DFT results

## LiSc2Po2Te2 in R-3m
r2SCAN+rVV10 results
magnetization M: 0.00 Bohr magnetons per atom

## Y2PBr2 in R-3m
rev-vdW-DF2 results
magnetization M: 0.00 Bohr magnetons per atom